DFT results

crystal & symmetry & system & method & remark & result \\
\hline
rhombohedral Sn$_3$SeS$_5$ & R3 & [11$\bar{2}$0] axis strained uniaxially by -1.5% & r2SCAN+D3(BJ) & - & energy relative to the unstrained cell 2.016 meV/atom; uniaxial stress, positive in tension -1.832 GPa \\
BeAg2GeTe3Se & P1 & -1.5% biaxial strain in the (001) plane & DFT-PBEsol & - & energy relative to the unstrained cell 2.221 meV/atom; mean in-plane stress, positive in tension -0.914 GPa \\
monoclinic Sr$_3$Al$_2$As$_4$ & C2/c & (100) in-plane biaxial strain of +1.5% & DFT (r2SCAN) & - & energy relative to the unstrained cell 3.605 meV/atom; mean in-plane stress, positive in tension 1.369 GPa \\
tetragonal MgCu$_2$SiS$_4$ & I$\bar{4}$2m & (001) in-plane biaxial strain of +0.75% & PET-OMat-S (machine-learned potential) & - & energy relative to the unstrained cell 0.628 meV/atom; mean in-plane stress, positive in tension 0.713 GPa \\
orthorhombic ZrPd$_3$Au$_2$ & Cmmm & biaxially strained by +2% in the (001) plane, cell otherwise fixed & MACE-MPA-0 (machine-learned potential) & - & energy relative to the unstrained cell 13.32 meV/atom; mean in-plane stress, positive in tension 5.907 GPa \\
wurtzite boron monophosphide & - & (0001) in-plane biaxial strain of -3% & PET-OMAD-S (machine-learned potential) & - & energy relative to the unstrained cell 29.03 meV/atom; mean in-plane stress, positive in tension -14.03 GPa \\
monoclinic Na$_2$YBiTe$_4$ & P2/m & (100) in-plane biaxial strain of +1% & WC & - & energy relative to the unstrained cell 0.955 meV/atom; mean in-plane stress, positive in tension 0.465 GPa \\
orthorhombic ordered Sn$_{0.25}$Si$_{0.75}$ & Pmmn & [010] axis strained uniaxially by -3% & DFT-PBEsol & - & energy relative to the unstrained cell 8.432 meV/atom; uniaxial stress, positive in tension -3.887 GPa \\
orthorhombic Zr$_2$TiPt$_3$GeSi$_2$ & Imm2 & under +1.5% shear between [010] and [001] & DFT (r2SCAN) & - & energy relative to the unstrained cell 1.077 meV/atom; shear stress 1.245 GPa \\
trigonal Mg$_2$Pd$_3$Sb & P$\bar{3}$m1 & (0001) in-plane biaxial strain of +1.2% & DFT (r2SCAN) & doubtful & energy relative to the unstrained cell 3.250 meV/atom \\
rhombohedral ordered In$_{1.5}$Ga$_{0.5}$S$_{1.5}$Se$_{1.5}$ & R3 & (0001) in-plane biaxial strain of -3% & hybrid DFT (HSE06) & - & energy relative to the unstrained cell 20.90 meV/atom; mean in-plane stress, positive in tension -5.045 GPa \\
orthorhombic ordered Ba$_{0.5}$Sr$_{0.5}$O$_2$ & Cmmm & (100) in-plane biaxial strain of -0.5% & r2SCAN+D4 & - & energy relative to the unstrained cell 0.415 meV/atom; mean in-plane stress, positive in tension -0.891 GPa \\